formula  space group  theory  remark  result
Cd8S6SeTe  R3m  r2SCAN  -  volume 27 Å³/atom
pyrite-type MgSe2  -  PET-OMAD-S (machine-learned potential)  without LO-TO splitting  highest-frequency Γ mode without LO–TO splitting 264 cm⁻¹